Computed values

Zn4TeSSe2 [Cm], uniaxial strain ε = +1.2% along [010] by HSE06@PBE -> calculated band gap 1.82 eV
Sr2FeCuO4 [C2/m], external pressure of 3 GPa by PBE0 -> calculated band gap 3.21 eV
MgSnF6 [P-31c] by SCAN -> calculated band gap 6.01 eV
Hf2TiCrN4 [Pmm2], (100)-plane biaxial strain: -0.8% by DFT-HSE06 -> calculated band gap 0.00 eV
Sn6Ge7Pb3 [Pm] by DFT-HSE06 -> calculated band gap 0.00 eV
RaPtCl6 [R-3m], (0001)-plane biaxial strain: -0.75% by MN12-SX -> calculated band gap 3.27 eV
GaCoF6 [R-3], external pressure of 10 GPa by PBEsol+DMFT -> calculated band gap 4.16 eV
L21 Co2FeSi, ε = +3% along [111], all other strain components zero by DFT-r2SCAN -> calculated band gap 0.00 eV
SrSc2InGe [I4mm] by BEEF-vdW -> calculated band gap 0.00 eV
KTlI2 [R-3m], at 8 GPa by vdW-DF-cx -> calculated band gap 2.31 eV
Sn3Ge2Si [P3m1], (0001)-plane biaxial strain: -0.75% by DFT-r2SCAN -> calculated band gap 0.00 eV
C18H16Cl2N4O2Se2 [P-1] by rVV10 -> calculated band gap 1.77 eV
Zn2Sb2O7 [C2/m] by r2SCAN50 -> calculated band gap 6.87 eV
Zn3Hg5Se4Te4 [P3m1], Cm order with 50% unlike pairs by HSEsol -> calculated band gap 0.23 eV
KTlCdSnSe4 [I222] by PBEsol+D3 -> calculated band gap 1.59 eV
Mn4Si7 [P-4c2], uniaxial strain ε = -0.8% along [001] by HISS -> calculated band gap 1.56 eV [measured: unstrained Mn4Si7 (P-4c2): band gap = 0.6 eV (from intrinsic conduction above 500 C, compositions MnSi1.73 to MnSi1.75)]